Calculated properties

We ran PBE0-D3(BJ) on the gas-phase reaction TaH5 + H2O → TaH4(OH) + H2 (remark: not checked against measurements; the reactants first form a complex; the barrier from the reactants' complex may be much higher) and found that its single-step enthalpy barrier at 298 K from separated reactants is -53.1 kJ/mol and its entropy of activation at 298 K and 1 bar (elementary step, from separated reactants) is -145 J/(mol K).
We ran ωB97M-V//ωB97X-D3(BJ) on gaseous Si(allyl)F3 (name: (allyl)trifluorosilane) (remark: the ion is at best metastable) and found that its weight of C-centered 2p orbitals in the relaxed anion's excess-electron orbital is 77 %, its weight of H-centered 1s orbitals in the relaxed anion's excess-electron orbital is 8 %, its weight of Si-centered 3s orbitals in the relaxed anion's excess-electron orbital is 6 % and its √⟨r²⟩ of the excess-electron orbital at the anion's equilibrium structure is 1.7 Å.
We ran r²SCAN-D4//ωB97X-D3(BJ) on the InClBr⁻ + Br dissociation channel of electron attachment to an isolated InClBr2 molecule (remark: not checked against measurements) and found that its thermochemical reaction threshold ΔE(0 K) is -0.06 eV.
We ran PBEsol on an ordered alloy with iron at a site fraction x = 1/8 on the gallium sublattice of gallium nitride (P63mc) (wurtzite, charge-neutral Ga7FeN8 supercell, space group P3m1, uniaxial tension along [0001], other stress components relaxed) and found that its σ_true (tension, ε = 1%) is 3.16 GPa, its σ_true (tension, ε = 2.5%) is 7.92 GPa, its σ_true (tension, ε = 5%) is 15.7 GPa, its σ_true (tension, ε = 7.5%) is 22.6 GPa, its σ_true (tension, ε = 10%) is 28.4 GPa and its σ_true (tension, ε = 12.5%) is 32.4 GPa.
When GaEt3 adsorbed on bare Cu(111) (1.14 intact molecules per nm²) is calculated with r²SCAN+rVV10, the slab deformation energy is 0.03 eV, the adsorbate deformation energy is 0.54 eV, the interaction energy between the deformed adsorbate and the deformed surface is -1.84 eV and the nonlocal dispersion contribution to the adsorption energy is -0.76 eV.
We ran HISS on Rh in an interstitial position in β-silicon nitride (total magnetic moment 1 μB for q = +2 and 2 μB for q = +1) (remark: a lower electronic state was found; such barriers missed their lab check, and real ones can be far lower) and found that its classical hole capture barrier at charge +1 from the configuration coordinate diagram is 0.01 eV and its Marcus-theory energy barrier to hole capture, initial charge +1 is 0.01 eV.
We ran HSE06 (partly with r²SCAN force constants) + T-matrix and Boltzmann transport on Na substituting for Al in alpha-aluminum oxide (R-3c) (BTE-RTA, T = 300 K, q = -2, n_def = 1e20 cm⁻³, carrier-phonon scattering not included) (remark: the same calculation in r2SCAN missed its lab check on dopants that give free carriers; the defect's scattering is probably a little low) and found that its cut-off frequency below which phonon modes account for 50% of the lattice heat conduction is 4.4 THz and its MFP at the 50% point of the phonon thermal conductivity accumulation function is 57 nm.
We ran r2SCAN on the polar Pca2₁ phase of HfO2 with 3.12 cat.% Mg and compensating vacancies on 1.56% of O sites (biaxially strained (+2%) (111) film, single Hf31MgO63 SQS, coherent polarization reversal by exchange of the polar and nonpolar spacer layers) (remark: not checked against measurements; another path to the same state is lower) and found that its ferroelectric switching barrier is 42.0 meV per formula unit.
We ran PW6B95-D3(BJ)//ωB97X-D3(BJ) on the gas-phase reaction HN(CH3)2 + cyclo[OSiH2OSiH2] → CH3N(CH3)SiH2OSiH2OH (second reactant: a molecular model of a siloxane ring of two Si; surface modeled: silica) (remark: not checked against measurements) and found that its Δ_rH(298 K) is -82.3 kJ/mol.
When the gas-phase reaction HfCpCl3 + Si(NH2)3 → HfCpCl2 + SiCl(NH2)3 (second reactant: a molecular model of a K centre, which is a threefold Si with an unpaired electron; surface modeled: silicon nitride) is calculated with ωB97M-V//ωB97X-D3(BJ) (remark: not checked against measurements; another of the model's groups binds in the highest saddle, which may lie too low; a far lower saddle may exist; strong spin-orbit coupling is left out), the ΔH‡(298 K) relative to separated reactants on the doublet surface is -18.3 kJ/mol.
We ran r2SCAN on an In atom (bonded to 5 O; 3.20 Å from the defect) at interstitial H (charge -1; as a hydroxyl; nearest metals In at 2.9 Å, In at 2.9 Å, In at 2.9 Å, In at 3.0 Å and In at 3.0 Å) in amorphous In2O3 (remark: not checked against measurements; a learned potential made the glass; it may ionize in a larger cell; metals trap two of the electrons, and in HSE06 such forms are almost never as stable as charge +1; includes a lasting rearrangement of the glass; without the cell's charged background, about 0.2 eV higher per unit of positive charge; with the core hole its sign may differ) and found that its In 1s binding energy shift in the initial-state approximation, relative to the In mean in the pristine film is -0.06 eV and its initial-state chemical shift of the In 1s XPS binding energy from the same atom's defect-free value is 0.04 eV.
When the reaction of TaF5 with CH3OH to form Ta(CH3O)F4 and HF in the gas phase is calculated with PW6B95-D3(BJ)//ωB97X-D3(BJ) (remark: the same calculation in ωB97M-V missed its lab check on transition metals' reaction enthalpies), the Δ_rH(298 K) is 4.9 kJ/mol.
When a Si dangling bond (three Si back bonds) near the interface of Al-doped HfO2/SiO2/Si(001) (0.7 Å into the Si from interface 4, the lower (001) face of Si against SiO2, Fermi level at the VBM of Si, against H2 molecules) is calculated with r2SCAN (remark: one site in one model; not checked against measurements), the E_form(q = +1) with respect to the H-passivated site is 1.15 eV, the E_form(q = 0) with respect to the H-passivated site is 1.00 eV and the E_form(q = -1) with respect to the H-passivated site is 1.68 eV.
We ran transition-state theory on r²SCAN+rVV10 on the reaction O-H* + Hf(NMe2)4 → O-Hf(NMe2)3* + HNMe2 (Hf(NMe2)4 = tetrakis(dimethylamido)hafnium) at a full inhibitor layer of ethanethiol (bound by EtSH + OH* → C2H5S* + H2O; 3.3 per nm²) on OH-terminated amorphous HfO2 (6.7 OH nm⁻²) (at a gas pressure of 10 Pa, in a 1.19 nm² simulation cell) (remark: not checked against measurements; from a constrained structure, not a true saddle; one patch of a glass that a learned potential made; with estimated vibrations) and found that its Arrhenius activation energy referenced to the adsorbed state at 250 °C is 1.01 eV, its log10(A / s⁻¹) for the reaction from the adsorbed state at 250 °C is 15.5, its log10(k/s⁻¹) from the adsorbed state at 250 °C is 5.8, its common logarithm of the rate coefficient for the reverse process (per second) at 250 °C is 5.8 and its base-10 logarithm of the reactive sticking coefficient, 250 °C is -12.5.
We ran ωB97M(2)//PBE0-D3(BJ) on the gas-phase reaction InH3(OH2) → InH3 + H2O (remark: this method missed its lab check) and found that its bond dissociation energy at 298 K (as an enthalpy) is 44.6 kJ/mol.
We ran optB88-vdW//rev-vdW-DF2 on CHCCHCHC(a) → CCHCHC(a) + CH(a), θ-CuAl2(001), Al termination (remark: the same calculation in rev-vdW-DF2 missed its lab check; the surface itself rearranges) and found that its activation energy from the adsorbed reactant is 1.56 eV.